monoclinic Bi5Ru2O12 [C2/m, No. 12]; r²SCAN with the gap of HSE06, with independent particles; imaginary refractive index k of the film at 365 nm: 0.67; film n at 365 nm: 2.50
α-Ti3SiC2; phonons alone in r²SCAN, at 300 K; electron λ_mfp (300 K, r2SCAN): 9.0 nm
tetragonal CuCd2InS4 [I-42m, No. 121]; HSE06; HSE06 lattice thermal conductivity in the a direction at 300 K from the phonon BTE: 7.63 W m-1 K-1; HSE06-BTE κl ∥ b at 300 K: 7.63 W m-1 K-1; HSE06 κph(300 K) along the crystallographic c axis from the Peierls–Boltzmann equation: 8.34 W m-1 K-1; mean free path above which phonons carry half of the heat at 300 K (Boltzmann transport, HSE06): 200.6 nm; average isotopically pure lattice thermal conductivity at 300 K (BTE, HSE06): 7.94 W m-1 K-1; 4-phonon scattering normalised by total scattering for heat-transporting modes at 300 K (phonon Boltzmann equation, HSE06 hybrid DFT): 21.8 %
rhombohedral ordered Hg0.5Cd0.5Te [R3m, No. 160]; r²SCAN+rVV10; ΔHf: -0.34 eV per atom
BaB2S4 [Cc]; Boltzmann equation in r²SCAN+rVV10; r2SCAN BTE coherent share of κ_lat at 300 K: 8.00 %; ratio of maximum to minimum directional lattice thermal conductivity at 300 K from the Boltzmann transport equation with the r2SCAN functional: 2.92; smallest principal value of the lattice thermal conductivity tensor at 300 K from the Boltzmann transport equation with r²SCAN: 0.95 W m-1 K-1; mean fractional phonon linewidth at T = 300 K from r²SCAN Boltzmann transport calculations: 2.40 %; r²SCAN+rVV10 κl,avg at T = 300 K: 2 W m-1 K-1
Pm2Ag [P4/mmm]; r2SCAN (remark: 4f moments left out); net magnetic moment μ: 0.00 μB per atom
tetragonal CuBe2GaSe4 [I-42m, No. 121]; r²SCAN+rVV10; max. AOFM for longitudinal acoustic waves: 6.80 10⁻¹⁵ s³/kg; largest Brillouin scattering figure of merit n⁷p²/ρv: 147 10⁻⁹ m² s/kg; pressure dependence of the mean index of refraction d⟨n⟩/dP: -1.08 10⁻³ per GPa; stress-optical constant C_max: 20.83 per TPa
AsTe2 [C2/m]; rev-vdW-DF2; mean atomic volume: 29.0 Å³/atom